We ran r2SCAN on HSE06 geometries on the oxygen–tin complex (O_{i}–Sn_{Si}) in α-quartz silicon(IV) oxide [P3_221] (spin-1 center in the +2 charge state, symmetry close to C1) (remark: such values missed their lab check; not corrected for spin contamination; values under 150 MHz may be the supercell's) and found that its ZFS parameter D (spin-spin only) is 57047 MHz and its unsigned ZFS E value (electron spin dipolar term only) is 73 MHz.